First-principles data

formula, functional, Nb Hirshfeld charge (first reactant) [e], separation between the H and Cl atoms of the second reactant's reacting bond [Å], BO_Mayer(H–Cl) of the reacting bond in reactant 2
the gas-phase addition Nb((CH3)3CN)(N(CH3)2)3 + HCl → Nb((CH3)3CNH)(N(CH3)2)3Cl, ωB97X-D3(BJ), 0.78, 1.28, 0.99